Q: What does DFT-HSE06 give for Fe on Ga's site with added H near the interface of amorphous SiO2 on amorphous InGaZnO4 (model 2) (4.1 Å into the amorphous InGaZnO4 from interface 1) (remark: one site in one model; not checked against measurements)?
A: The E_b (positive if bound) vs. interstitial H 5.0 Å into amorphous InGaZnO4, E_F at mid-gap of amorphous InGaZnO4 is 0.31 eV and the E_b(H) referenced to H interstitial 5.0 Å inside a-InGaZnO4, bound > 0, E_F = E_C of a-InGaZnO4 is 0.31 eV.